When an O atom (of a hydroxyl; neighbours Ga at 1.85 Å (which has 4 O), In at 2.21 Å (5 O); H at 0.967 Å; 0.97 Å from the defect) at interstitial H (charge +1; as a hydroxyl; nearest metals Ga at 2.5 Å, In at 2.7 Å, Zn at 3.0 Å, In at 3.2 Å and Ga at 3.6 Å) in amorphous InGaZnO4 (cooled at 270 K/ps) is calculated with HSE06 ΔSCF on r2SCAN geometries (remark: a learned potential made the glass; without the cell's charged background, about 0.2 eV higher per unit of positive charge), the O 1s core-level shift (CLS) from the mean O binding energy in the pristine film is 2.16 eV.
When S on O's site next to Zr on Si's site in α-quartz SiO2 (space group P3221) (charge 0, atom: O with 1 Si at 1.60 Å and 1 Zr at 1.94 Å, 1.9 Å from the defect) is calculated with HSE06 ΔSCF on r2SCAN geometries (remark: such values missed their lab check), the O 1s core-level shift (CLS) referenced to the ideal bulk crystal is -1.09 eV.
When an O atom (neighbours Zn at 2.01 Å (which has 4 O), In at 2.14 Å (5 O), In at 2.23 Å (5 O), In at 2.32 Å (6 O)) in amorphous In-Ga-Zn-O (In:Ga:Zn = 5:1:6) (defect-free, quenched sample 4) is calculated with r2SCAN ΔSCF (remark: not checked against measurements; a learned potential made the glass), the O 1s core-level shift (CLS) from the mean O binding energy in the pristine film is -0.22 eV.
When an O atom (neighbours Ga at 1.80 Å (which has 4 O), Ga at 1.88 Å (4 O), In at 2.13 Å (5 O); 1.42 Å from the defect) at an O vacancy (charge +2; the missing O was bonded to 1 In and 2 Ga; nearest metals Ga at 1.7 Å, Ga at 1.9 Å, In at 2.2 Å, In at 3.2 Å and Ga at 3.5 Å) in amorphous In-Ga oxide (In:Ga = 1:2) is calculated with r2SCAN ΔSCF (remark: not checked against measurements; a learned potential made the glass; without the cell's charged background, about 0.2 eV higher per unit of positive charge), the O 1s core-level shift (CLS) from the mean O binding energy in the pristine film is 0.55 eV.
We ran PBEsol ΔSCF on r2SCAN+rVV10 geometries on an O atom (in C9H21O6Ti; bonded to 2 O) of the adsorbed product of the step O-Ti(OiPr)3* + O3 → O-Ti(OiPr)2(OCMe2-OOOH)* (earlier: Ti(OiPr)4 binds at O-H and loses OiPr as iPrOH) on hydroxylated anatase TiO₂ (001) facet with 4.7 singly coordinated OH groups per nm² (coverage 0.78 per nm²) (remark: not checked against measurements; the real surface's full reconstruction is left out; the product may have lower forms; less sure, as electrons probably drifted into a level that the hole pulls down) and found that its core-level O 1s binding-energy shift (relative to O bonded to 2 O in gaseous O3) is -7.42 eV.
We ran HSE06 ΔSCF on an O atom (bonded to 1 Al at 1.81 Å and 2 In at 2.02 to 2.15 Å; 1.9 Å into the amorphous InGaZnO4 from the interface) in a stack of amorphous Al2O3 on amorphous InGaZnO4 (remark: atoms' shifts narrowly missed their lab check; one small model of the interface) and found that its O 1s chemical shift from the average binding energy in the bulk-like region of the amorphous InGaZnO₄ is -1.10 eV.
When an O atom (bonded to 3 Al at 1.68 to 1.98 Å; 2.6 Å from the defect's centre; 2.9 Å into the amorphous Al2O3 from the interface at the Ga face (0001) of GaN) at an O vacancy (charge +2; 4.8 Å into the amorphous Al2O3 from the interface at the Ga face (0001) of GaN) in a stack of Al2O3 on GaN(0001) is calculated with r2SCAN ΔSCF on HSE06 geometries (remark: atoms' shifts narrowly missed their lab check; one small model of the interface; the glass has partly ordered; includes a wider rearrangement of the stack; not converged with the cell's size), the O 1s BE shift (reference: mean peak position inside the amorphous Al₂O₃, defect absent) is 0.65 eV.
We ran r2SCAN ΔSCF on an O atom (neighbours Ga at 1.87 Å (which has 4 O), Zn at 1.88 Å (3 O), Zn at 1.91 Å (4 O); 2.86 Å from the defect) at an O vacancy (charge +2; the missing O was bonded to 2 In and 2 Zn; nearest metals In at 2.4 Å, Zn at 2.5 Å, Zn at 2.5 Å, In at 2.7 Å and Zn at 3.0 Å) in amorphous In-Ga-Zn-O (In:Ga:Zn = 5:1:3) (remark: not checked against measurements; a learned potential made the glass; without the cell's charged background, about 0.2 eV higher per unit of positive charge) and found that its O 1s core-level shift (CLS) from the mean O binding energy in the pristine film is 0.38 eV.
We ran LAK ΔSCF on r2SCAN geometries on a random atom in amorphous In-Ga-Zn-O (In:Ga:Zn = 4:1:1) (defect-free) (remark: not checked against measurements; a learned potential made the glass) and found that its mean O 1s core-level binding-energy shift over 32 sites (relative to the O mean in the defect-free film) is 0.02 eV, its O 1s chemical shift with respect to the average O 1s binding energy in the defect-free film, lowest of 32 sites is -0.47 eV, its O 1s BE shift vs. the defect-free film's O mean (highest of 32 sites) is 0.89 eV, its O 1s binding energy shift scatter (1σ, 32 sites) is 0.33 eV, its O 1s core-level binding energy shift relative to the O average in the defect-free film, averaged over the 7 sites bonded to 2 In and 1 Ga is 0.01 eV and its mean O 1s core-level binding-energy shift over the 3 sites bonded to 2 In, 1 Ga and 1 Zn (relative to the O mean in the defect-free film) is 0.34 eV.
We ran r2SCAN ΔSCF on an O atom (neighbours Ga at 1.82 Å (which has 4 O), Ga at 1.86 Å (4 O), In at 2.16 Å (4 O); 2.82 Å from the defect) at interstitial H (charge -1; as H on metal; nearest metals In at 1.7 Å, Ga at 2.5 Å, Ga at 2.6 Å, Zn at 3.2 Å and Ga at 3.3 Å) in amorphous In-Ga-Zn-O (In:Ga:Zn = 2:2:1) (remark: not checked against measurements; a learned potential made the glass; usually not the lowest form at this charge; includes a lasting rearrangement of the glass; without the cell's charged background, about 0.2 eV higher per unit of positive charge) and found that its O 1s core-level shift (CLS) from the mean O binding energy in the pristine film is 0.01 eV.
When an O atom (bonded to H and C, and to Hf of the surface; donating an H bond to O) of intact adsorbed acetylacetone (enol) on pristine monoclinic HfO₂(001) (coverage 0.95 per nm²) is calculated with PBEsol ΔSCF on r2SCAN+rVV10 geometries (remark: not checked against measurements; the surface is metastable, as it has a lower form; at best metastable, as a reacted form is lower; a bond of the surface opens), the core-level O 1s binding-energy shift (relative to O bonded to H and C in gaseous Hacac) is -0.23 eV.
We ran r2SCAN ΔSCF on the complex formed by N substituting for O and a vacant O site in periclase (magnesia) (charge +1, atom: O with 6 Mg at 2.07 to 2.19 Å, 2.9 Å from the defect) (remark: such values missed their lab check) and found that its O 1s core-level shift (CLS) referenced to the ideal bulk crystal is 0.54 eV, its initial-state contribution to the O 1s core-level shift relative to the perfect crystal is 0.69 eV and its ΔE_B(O 1s) due to final-state effects (vs. the pristine host) is -0.15 eV.
We ran r2SCAN ΔSCF on HSE06 geometries on an O atom (bonded to 1 H at 0.99 Å and 2 Si at 1.74 to 1.88 Å; bonded to the added H; 1.0 Å into the amorphous SiO2 from the interface) at interstitial H (charge +1; 1.3 Å into the amorphous SiO2 from the interface) in a stack of SiO2 on Si(110) (remark: atoms' shifts narrowly missed their lab check; one small model of the interface) and found that its E_B(O 1s, with defect) − E_B(O 1s, same atom without defect) is 3.10 eV.
When an O atom (neighbours Ga at 1.93 Å (which has 5 O), In at 2.16 Å (4 O), In at 2.17 Å (3 O), In at 2.36 Å (6 O); 2.34 Å from the defect) at an O vacancy holding one H (charge -1; as H on metal; the missing O was bonded to 3 In; nearest metals In at 2.1 Å, In at 2.2 Å, In at 2.3 Å, In at 2.6 Å and In at 3.6 Å) in amorphous In-Ga-Zn oxide (In:Ga:Zn = 10:1:1) is calculated with LAK ΔSCF on r2SCAN geometries (remark: not checked against measurements; a learned potential made the glass; it may ionize in a larger cell; metals trap two of the electrons, and in HSE06 such forms are almost never as stable as charge +1; without the cell's charged background, about 0.2 eV higher per unit of positive charge), the O 1s core-level shift (CLS) from the mean O binding energy in the pristine film is 0.27 eV.
We ran LAK ΔSCF on r2SCAN geometries on an O atom (neighbours Zn at 1.86 Å (which has 3 O), Ga at 1.89 Å (4 O), Zn at 1.95 Å (3 O), Zn at 2.17 Å (3 O); 2.7 Å from the defect) at an O vacancy (charge 0; the missing O was bonded to 1 Ga and 2 Zn; nearest metals Zn at 1.6 Å, Ga at 1.6 Å, Zn at 2.2 Å, Zn at 2.6 Å and Ga at 3.3 Å) in amorphous In-Ga-Zn-O (In:Ga:Zn = 1:3:6) (remark: not checked against measurements; a learned potential made the glass) and found that its O 1s core-level shift (CLS) from the mean O binding energy in the pristine film is 0.52 eV.
We ran r2SCAN ΔSCF on r2SCAN+rVV10 geometries on an O atom (in C13H17HfO; bonded to C and Hf; accepting an H bond from N) of the adsorbed product of the step N-H* + Hf(MeCp)2Me(OMe) → N-Hf(MeCp)2(OMe)* + CH4 on β-Si₃N₄(0001) (6.0 NH₂/nm², 6.0 NH/nm²) (coverage 0.67 per nm²) (remark: not checked against measurements; the product may have lower forms) and found that its core-level O 1s binding-energy shift (relative to O bonded to C and Hf in gaseous Hf(MeCp)2Me(OMe)) is -0.85 eV, its initial-state part of the O 1s shift (relative to O bonded to C and Hf in gaseous Hf(MeCp)2Me(OMe)) is 0.05 eV and its final-state (screening) part of the O 1s shift (relative to O bonded to C and Hf in gaseous Hf(MeCp)2Me(OMe)) is -0.90 eV.
When an O atom (neighbours In at 2.03 Å (which has 5 O), In at 2.05 Å (6 O), In at 2.08 Å (6 O)) in amorphous In-Ga-Zn oxide (In:Ga:Zn = 3:1:2) (defect-free, quenched sample 3) is calculated with r2SCAN ΔSCF (remark: not checked against measurements; a learned potential made the glass), the O 1s core-level shift (CLS) from the mean O binding energy in the pristine film is -0.19 eV.
When an O atom (in C2H4O2; bonded to C, and to Si of the surface) of reacted acetic acid (inserted into a surface Ge-Si bond) on Si₀.₅Ge₀.₅(100) with every Si–Ge dimer saturated by OH (on Si) and H (on Ge), adjacent dimers in a row oppositely oriented (coverage 0.82 per nm²) is calculated with HSE06 ΔSCF on r2SCAN+rVV10 geometries (remark: not checked against measurements; one random arrangement of the alloy; other products may be lower), the E_B(O 1s) − E_B(O 1s, O bonded to C in AcOH gas) is -1.96 eV.
We ran PBEsol ΔSCF on r2SCAN+rVV10 geometries on an O atom (in O2; bonded to O, and to 2 Rh of the surface) of reacted O3 (split into O (on Rh) and O2 (on Rh)) on pristine Rh(111) (coverage 1.01 per nm²) (remark: not checked against measurements; other products may be lower) and found that its O 1s XPS chemical shift referenced to O bonded to O in gas-phase O₃, with the work function of the surface without adsorbate added is -4.85 eV.
We ran r2SCAN ΔSCF on HSE06 geometries on an O atom (bonded to 3 Zr at 2.06 to 2.12 Å; 4.9 Å from the defect's centre; 4.0 Å into the amorphous ZrO2 from the interface) at an O vacancy (charge 0; 0.3 Å into the amorphous Al2O3 from the interface) in a stack of amorphous ZrO₂/amorphous Al₂O₃ heterostructure (remark: atoms' shifts narrowly missed their lab check; one small model of the interface) and found that its E_B(O 1s, with defect) − E_B(O 1s, same atom without defect) is 0.03 eV.
We ran HSE06 ΔSCF on an O atom (bonded to 2 Si at 1.61 to 1.63 Å with an angle of 143°; 4.8 Å from the defect's centre; 3.2 Å into the amorphous SiO2 from the interface at the Ga face (0001) of GaN) at an O vacancy (charge 0; 1.2 Å into the amorphous SiO2 from the interface at the Ga face (0001) of GaN) in a stack of SiO₂/GaN (polar faces) (remark: atoms' shifts narrowly missed their lab check; one small model of the interface) and found that its E_B(O 1s, with defect) − E_B(O 1s, same atom without defect) is 0.04 eV.
When an O atom (bonded to 3 Zr at 2.06 to 2.11 Å; 4.2 Å into the amorphous ZrO2 from the electrode's outer plane) in a stack of amorphous ZrO₂ capacitor with TiN(001) electrodes is calculated with LAK ΔSCF on r2SCAN geometries (remark: atoms' shifts narrowly missed their lab check; one small model of the interface; the stack has a lower, rebuilt form; the shift's zero is unsure by a few tenths of an eV), the O 1s CLS vs. mean BE in a-ZrO₂ at 3–5.5 Å from the metal is 0.34 eV.
We ran HSE06 ΔSCF on r2SCAN geometries on the complex formed by Ga substituting for Al and H at an interstitial site in α-aluminum oxide (charge +1, atom: O with 1 H at 1.00 Å, 3 Al at 1.91 to 2.17 Å and 1 Ga at 2.28 Å, 1.0 Å from the defect) (remark: such values missed their lab check) and found that its O 1s core-level shift (CLS) referenced to the ideal bulk crystal is 2.39 eV.
We ran HSE06 ΔSCF on an O atom (bonded to 3 Hf at 1.99 to 2.14 Å; 2.0 Å into the amorphous HfO2 from the interface) in a stack of HfO2 on GaAs(110) (remark: atoms' shifts narrowly missed their lab check; one small model of the interface) and found that its O 1s chemical shift from the average binding energy in the bulk-like region of the amorphous HfO₂ is -0.37 eV.